First-principles data

[OFR2] V2CrRh5 in Cm, No. 8 (remark: doubtful: it includes the strain energy of another functional's geometry): energy difference ΔE with respect to the Amm2 arrangement having 100% dissimilar-atom pairs = 39.37 meV atom⁻¹